{"formula": "monoclinic As2Se3", "sg": "P21/c", "case": "Pd on As's site, on the 4e site with 3 Se neighbours at a mean 2.42 Å", "xc": "hybrid DFT (HSE06)", "remark": "less sure for a partly filled d or f shell; a charge may not be stable", "transition level above valence band (-1/-3) [eV]": 1.79, "transition level below conduction band (-1/-3) [eV]": 0.25}
{"formula": "AlN(10-10), with one NH2 on each top Al and one H on each top N, after replacing 6.5 NH2 per nm² by Br", "case": "reaction NH2(surface) + 1/2 Br2(g) → Br(surface) + 1/2 N2(g) + H2(g), 0.93 nm² cell", "xc": "r2SCAN+rVV10", "remark": "not checked against measurements", "mean reaction energy (from zero up to this coverage) [eV]": -0.15}
{"formula": "hydroxylated anatase TiO2(001) slab with 4.7 terminally bound OH per nm² of surface", "case": "O atom (bonded to H and O, and to Ti of the surface) of intact adsorbed H2O2, areal coverage of 0.78 per square nanometer", "xc": "HSE06 ΔSCF on r2SCAN+rVV10 geometries", "remark": "not checked against measurements; the real surface's full reconstruction is left out; less sure, as electrons probably drifted into a level that the hole pulls down", "core-level O 1s binding-energy shift (relative to O bonded to H and O in gaseous H2O2) [eV]": -0.51}
{"formula": "H-terminated Si(111) (one H per surface Si atom)", "case": "ordered monolayer of the alkene C13H24 (Si-H* + R-CH=CH2 → Si-CH2CH2R*, R = undec-10-enyl), packing density 3.13 molecules/nm², 2 per supercell", "xc": "rev-vdW-DF2", "remark": "this kind of calculation missed its lab check; such changes were mostly too negative", "change in work function on coating (the step in the vacuum level, with no band bending) [eV]": -0.49}
{"formula": "inward diffusion of H at the Mo/Si-terminated tetragonal MoSi2(110) surface", "case": "1.9 H/nm², most stable surface site → most stable subsurface site within the top 2.15 Å", "xc": "rev-vdW-DF2", "remark": "not checked against measurements", "overall barrier (without zero-point energy) [eV]": 1.31, "zero-point correction to the barrier [eV]": 0.04, "rate prefactor (300 °C) [s⁻¹]": 3.3e+12}
{"formula": "substitutional Hf on the Si site near the interface of orthorhombic Hf0.5Zr0.5O2(100) on amorphous SiO2", "case": "a-SiO2 side, 1.2 Å from interface 2, site with 4 O nearest neighbors", "xc": "hybrid DFT (HSE06)", "remark": "one site in one model", "net spin moment (charge state 0) [μB]": 0.00, "length of the Hf atom's shortest bond, to O (charge state 0) [Å]": 1.965, "intrinsic atomic orbital (IAO) charge of the Hf atom (charge state 0) [e]": 1.60}
{"formula": "the reaction O2* → 2 O* on Rh(211) precovered with 2.8 CH2CHCH2 per nm²", "case": "1.07 nm² cell", "xc": "RPBE//rev-vdW-DF2", "remark": "the layer rearranges into a higher form than its reference, and a lower one may exist", "reverse activation barrier from the separately adsorbed products [eV]": 1.97}
{"formula": "stibnite Sb2S3", "case": "C incorporated on the Sb sublattice, 4c site, 5-fold coordinated by sulfur, average site–S distance 2.70 Å", "xc": "r2SCAN+rVV10", "Bader charge of the C atom (defect charge +1) [e]": -0.52, "Bader charge of the C atom (defect charge 0) [e]": -0.46, "Bader charge of the C atom (defect charge -1) [e]": -0.49}